First-principles data

cubic BaZrO3 (space group Pm-3m) by r²SCAN with HSE06 band edges → p-type pinning energy E$_{pin}$(p) − E$_{VBM}$ 0.85 eV, n-type Fermi-level limit below the conduction band edge -0.66 eV
rhombohedral CaSi(BO$_3$)$_2$ (space group R$\bar{3}$, no. 148) by r²SCAN with HSE06 band edges (remark: only lower bounds) → p-type pinning energy E$_{pin}$(p) − E$_{VBM}$ 1.40 eV, n-type Fermi-level limit below the conduction band edge 1.79 eV
cubic ordered Ga$_{0.25}$Al$_{0.75}$P (space group P$\bar{4}$3m, no. 215) by r²SCAN with HSE06 band edges → p-type pinning energy E$_{pin}$(p) − E$_{VBM}$ -0.13 eV, n-type Fermi-level limit below the conduction band edge -0.66 eV
orthorhombic MgSeO$_4$ (space group Cmcm, no. 63) by r²SCAN with HSE06 band edges (remark: only lower bounds) → p-type pinning energy E$_{pin}$(p) − E$_{VBM}$ 1.25 eV, n-type Fermi-level limit below the conduction band edge 1.21 eV